Simulation summary

* rhombohedral yttrium oxide fluoride (R3̄m), Ir substitutional on Y: DD-RSH-CAM (remark: a further charge may be stable) lowest stable charge state -2 e